r2SCAN predicts that ZnPd2AuO6 (Cmmm) has a magnetic moment of 0.00 Bohr magnetons per atom.

r2SCAN predicts that Ti2NbO2N3 (Cmcm) has a magnetic moment of 0.00 Bohr magnetons per atom.

r2SCAN+D4 gives ZrTiTe4 (P2/m) a magnetic moment of 0.00 Bohr magnetons per atom.

r2SCAN+rVV10 predicts that BaTc3As3 (P6_3/m) has a magnetic moment of 0.00 Bohr magnetons per atom.

r2SCAN predicts that Pd2CdZn (P4/mmm) has a magnetic moment of 0.00 Bohr magnetons per atom.

PBEsol predicts that Tc3Al (P6_3/mmc) has a magnetic moment of 0.00 Bohr magnetons per atom.

PBEsol predicts that titanium monohydride (Fm-3m) has a magnetic moment of 0.00 Bohr magnetons per atom.

r2SCAN+rVV10 predicts that GeTe (Cmc21) has a magnetic moment of 0.00 Bohr magnetons per atom.

HSE06 predicts that TlCaF3 (R-3) has a magnetic moment of 0.00 Bohr magnetons per atom.

r2SCAN gives CsTlBi2S4 (P2/m) a magnetic moment of 0.00 Bohr magnetons per atom.

r2SCAN+rVV10 gives Ta2Co3Si (P63/mmc) a magnetic moment of 0.06 Bohr magnetons per atom.

r2SCAN predicts that SrScTl2 (Fm-3m) has a magnetic moment of 0.00 Bohr magnetons per atom.

r2SCAN predicts that Fe3GaC (R-3m) has a magnetic moment of 0.00 Bohr magnetons per atom.

r2SCAN predicts that Li2ZnAl (Fm-3m) has a magnetic moment of 0.00 Bohr magnetons per atom.

r2SCAN+rVV10 gives NaYCS (C2/m) a magnetic moment of 0.00 Bohr magnetons per atom.

r2SCAN predicts that LiCuTi2O3 (P4/mmm) has a magnetic moment of 0.00 Bohr magnetons per atom.

r2SCAN predicts that YThSbP (R3m) has a magnetic moment of 0.00 Bohr magnetons per atom.

r2SCAN predicts that TlPbLuF6 (F-43m) has a magnetic moment of 0.00 Bohr magnetons per atom.

r2SCAN+rVV10 predicts that Lu2RuCF2 (Immm) has a magnetic moment of 0.00 Bohr magnetons per atom.

r2SCAN predicts that LiScAuAl (F-43m) has a magnetic moment of 0.00 Bohr magnetons per atom.

r2SCAN predicts that Sr2SnB6S12 (Cc) has a magnetic moment of 0.00 Bohr magnetons per atom.

LDA gives Ni3Pd3Si2P (P-62m) a magnetic moment of 0.00 Bohr magnetons per atom.

r2SCAN+U predicts that NaCoO2 (R3m) has a magnetic moment of 0.00 Bohr magnetons per atom.

r2SCAN predicts that LiSr2TcO6 (I4/m) has a magnetic moment of 0.00 Bohr magnetons per atom.

r2SCAN gives TiNb10Cu (P4/nmm) a magnetic moment of 0.00 Bohr magnetons per atom.

r2SCAN+D4 gives La2ZnO2I4 (P-4m2) a magnetic moment of 0.00 Bohr magnetons per atom.

r2SCAN predicts that Hf3Ir (I-42m) (remark: the magnetic order is undecided) has a magnetic moment of 0.06 Bohr magnetons per atom.

r2SCAN predicts that W(NH3)O3 (Cm) has a magnetic moment of 0.00 Bohr magnetons per atom.

r2SCAN gives Zr2H (Pn-3m) a magnetic moment of 0.00 Bohr magnetons per atom.

r2SCAN predicts that KIr2Si2 (I4/mmm) has a magnetic moment of 0.00 Bohr magnetons per atom.

r2SCAN predicts that LiCdAs (P4/nmm) has a magnetic moment of 0.00 Bohr magnetons per atom.

r2SCAN gives CsCu3O2 (P-3m1) a magnetic moment of 0.00 Bohr magnetons per atom.